DFT results

Within transition-state theory on optB88-vdW//r²SCAN+rVV10, the reaction Mo(CO)6 → Mo(CO)5* + CO on H/Si₀.₅Ge₀.₅(100)-(2×1) (two H per dimer, one on each atom) (at a gas pressure of 10 Pa, in a 1.22 nm² simulation cell) (remark: not checked against measurements; one random arrangement of the alloy) is found to have an E_a,des of the gaseous product at 250 °C (Arrhenius) of 0.16 eV and a log10 of the desorption rate constant of the gaseous product in s⁻¹ at 250 °C of 12.3.

Within transition-state theory on HSE06-D3(BJ)//r²SCAN+rVV10, the reaction Cl* + BuSH → SBu* + HCl (BuSH = butanethiol) on surface-chlorinated (1̄11)-oriented monoclinic HfO₂ carrying 2.3 terminally bound and 6.9 bridge-bonded Cl per nm² (at a gas pressure of 10 Pa, in a 1.31 nm² simulation cell) (remark: not checked against measurements; includes the strain of a crowded layer) is found to have an E_a,des of the gaseous product at 250 °C (Arrhenius) of 0.32 eV and a log10 of the desorption rate constant of the gaseous product in s⁻¹ at 250 °C of 11.6.

Within transition-state theory on r²SCAN+rVV10, the reaction Ru(chd)(CO)3 → Ru(chd)(CO)2* + CO (Ru(chd)(CO)3 = tricarbonyl(1,3-cyclohexadiene)ruthenium) on H/O/TiN(111) with a full O layer on the next-layer N sites and an H:O ratio of 1:3, H sitting on O (at a gas pressure of 10 Pa, in a 0.93 nm² simulation cell) (remark: not checked against measurements) is found to have an E_a,des of the gaseous product at 250 °C (Arrhenius) of 0.20 eV, a log10(A_des / s⁻¹) for the gaseous product at 250 °C of 14.5 and a log10 of the desorption rate constant of the gaseous product in s⁻¹ at 250 °C of 12.5.

The reaction O-H* + AlMe2(OiPr) → O-AlMe2* + iPrOH (AlMe2(OiPr) = isopropoxodimethylaluminium) at a full inhibitor layer of (dimethylamino)trimethylsilane (bound by SiMe3(NMe2) + H* → SiC3H9* + C2H7N; 2.7 per nm²) on amorphous Al2O3 with 7.2 OH per nm² (1.11 nm² cell, gas at 10 Pa) was studied in transition-state theory on HSE06-D3(BJ)//r²SCAN+rVV10 (remark: not checked against measurements; one patch of a glass that a learned potential made; the slab has a lower form; with estimated vibrations), where its E_a,des of the gaseous product at 250 °C (Arrhenius) equals 0.79 eV and its log10 of the desorption rate constant of the gaseous product in s⁻¹ at 250 °C equals 10.5.